Computed values

Zn₄S₂SeTe (space group #115) by r²SCAN → conduction-band effective mass 0.16 m0